ordered Mg0.5Zn0.5WO4 (P2, no. 3) by HSE06 => mixing energy relative to ZnWO4 and MgWO4 in the P2/c structure -0.353 meV per atom
TiAl3-type HfGa3, Sn_Ga (site 2 of 2), 1 in 27 by LDA => electronic density of states near the Fermi level (within about 0.4 eV) 0.268 states/eV per atom
Y8GeAs4S3 (R-3m, no. 166), Sb_As (site 2 of 2), 1 in 8 by r²SCAN+SOC (remark: doubtful: it includes the strain energy of another functional's geometry) => energy of substitution 1.32 eV
Hf6Sb2As, (10-10) film, about 13 Å thick (on the ordered crystal's own axes), with Ti for the outermost Hf by HISS (remark: doubtful) => work function φ 3.82 eV